DFT results

* RaSrO$_4$ (C2/m): r2SCAN effective mass of electrons 0.76 m0
* BiN$_3$S$_4$Cl$_4$ (P$\bar{1}$): r2SCAN r2SCAN gap without SOC 2.35 eV
* Zn$_5$La$_6$ (Immm): r2SCAN heat of formation -0.3 eV per atom
* Au$_5$Pd$_2$Mg (Pbam): r2SCAN 4d orbital population per Pd atom (occupied states) 9.5, barycentre of the filled part of the Pd 4d band referenced to the Fermi energy -2.32 eV, 5d orbital population per Au atom (occupied states) 9.8, barycentre of the filled part of the Au 5d band referenced to the Fermi energy -4.26 eV
* RuW$_2$B$_2$ (Immm): r2SCAN average interband contribution to Im(ε) in the 800–2500 nm range 47
* Sn$_3$Ag$_3$Ca (R$\bar{3}$): r2SCAN CIE L* 84, CIELAB a* 1, CIE 1976 b* coordinate 0.00, chroma C* 1
* LiSnCl3 (R3c): r2SCAN+rVV10 in-plane (ab) hole effective mass 8.6 m0, effective hole mass along the crystallographic c axis 4.9 m0
* MnZr$_3$N (Cmcm): r2SCAN B$_0$ 120 GPa
* ZnIr$_4$Y$_5$ (P4/mmm): r2SCAN width of the photon-energy range with hyperbolic dispersion 0.00 eV, average interband contribution to Im(ε) in the 800–2500 nm range 50
* LaV4Fe8 (I4/mmm): r2SCAN saturation magnetisation μ_0M_s 0.70 T, spin polarization at E$_F$ 41 %
* BiSc$_4$Sb$_3$ (I4/mmm): r2SCAN+rVV10 shortest Sc–Sb bond length 2.91 angstrom, shortest Sc–Bi bond length 2.95 angstrom
* AuAg$_2$La$_6$C (P2$_1$/c): r2SCAN electric field gradient V$_{zz}$ at Ag 8.32 ×10²¹ V/m², asymmetry parameter of the electric field gradient at Ag 0.86, electric field gradient V$_{zz}$ at C 0.24 ×10²¹ V/m², asymmetry parameter of the electric field gradient at C 0.53